| Formula | Symmetry | Functional | Result |
|---|---|---|---|
| Cs3MgCd2Cl9 | P-3m1 | r2SCAN+rVV10 | E_f -2.0 eV/atom |
| Y3Mg2CrS8 | R-3m | r²SCAN | Vzz(Cr) 0.72 ×10²¹ V/m²; η of the EFG at Cr 0.01; modulus of the chromium nuclear quadrupole coupling e²Qq/h 2.62 MHz; frequency of the uppermost Cr NQR line 1.31 MHz |
| Heusler Fe2VSi | - | r²SCAN | average QTAIM atomic volume of Fe 11.4 Å³; average QTAIM atomic volume of V 9.0 Å³; average QTAIM atomic volume of Si 12.6 Å³ |
| LaAu2O4 | C2/c | r2SCAN shifted to the HSE06 gap | long-wavelength limit of the optical refractive index n∞ 2.51; electronic contribution to the dielectric constant 6.29; index of refraction at 589 nm 2.62; zero-frequency electronic birefringence Δn(0) 0.164; birefringence Δn at 589 nm 0.769; direct-transition absorption onset at α = 1 × 10⁴ cm⁻¹ 1.92 eV |
| SrSe3 | P21 | r2SCAN+rVV10 | electron density-of-states effective mass 0.71 m_0; effective DOS Nc (T = 300 K) 1.5e+19 cm⁻³; E_CB2 − E_CB1 0.58 eV; valence-band hole effective mass 1.7 m_0; valence band DOS mass 3.9 m_0; VB effective density of states at 300 K 1.9e+20 cm⁻³ |
| Tl2AgTaS4 | P2_1/c | r2SCAN+rVV10 | Vzz(Ag) -4.44 ×10²¹ V/m²; η of the EFG at Ag 0.95; Vzz(Ta) 7.54 ×10²¹ V/m²; η of the EFG at Ta 0.24; modulus of the tantalum nuclear quadrupole coupling e²Qq/h 578 MHz; frequency of the uppermost Ta NQR line 123 MHz |
| Sr3Ag3In8 | Immm | r²SCAN | Re εr at 633 nm wavelength -4.9; ε2 at 633 nm 27 |
| MgCd2Se3 | Imm2 | r2SCAN+rVV10 | average QTAIM atomic volume of Mg 6.8 Å³; average QTAIM atomic volume of Cd 22.0 Å³; average QTAIM atomic volume of Se 38.1 Å³ |
| K4Pu3TiTe8 | R-3m | r2SCAN+rVV10 | E_f -1.3 eV/atom |
| KAgPu2Cl8 | P2/m | r2SCAN+rVV10 shifted to the HSE06 gap | refractive index at 589 nm in a direction 40° from the a axis 1.70; nb(589 nm) 1.77; principal refractive index at 589 nm (axis inclined 43° to c) 1.80 |
| SrPt3Al9 | R32 | r²SCAN | lightness (L*) 72; CIELAB a* 0.00; b* -3; C* value in CIELAB color space 3 |
| C10H22Br2N2 | C2/c | r2SCAN+rVV10 | energy separation ΔE to the next valence band 0.00 eV |
| Cs2Cu2HgCl6 | C2/m | r2SCAN+rVV10 | computed minimum direct band gap with spin-orbit coupling 0.25 eV |
| SrThP2 | R-3m | r2SCAN+rVV10 | Vzz(Sr) -1.85 ×10²¹ V/m²; η of the EFG at Sr 0.00; modulus of the strontium nuclear quadrupole coupling e²Qq/h 13.6 MHz; frequency of the uppermost Sr NQR line 2.27 MHz; Vzz(Th) 8.60 ×10²¹ V/m²; η of the EFG at Th 0.00 |
| BaCa2Ag2In2 | R-3m | r²SCAN | Vzz(Ba) -5.57 ×10²¹ V/m²; η of the EFG at Ba 0.00; modulus of the barium nuclear quadrupole coupling e²Qq/h 31.8 MHz; frequency of the uppermost Ba NQR line 15.9 MHz; Vzz(Ca) 0.43 ×10²¹ V/m²; η of the EFG at Ca 0.00 |
| YPt6Sb | P4/mmm | r²SCAN | lightness (L*) 79; CIELAB a* 1; b* -3; C* value in CIELAB color space 3 |